the study of a defect (r2SCAN, along one configuration coordinate) gives P(S) in Be2 Cd1 Mg1 S4 (P2_1) a RT width of the acceptor PL band of 0.41 eV and a defect Huang-Rhys factor S of 10.9.

the study of a defect (r2SCAN, along one configuration coordinate) gives Ni on Cu's site in Li5CuS3 (I-4m2) a RT width of the acceptor PL band of 0.36 eV and a defect Huang-Rhys factor S of 6.9.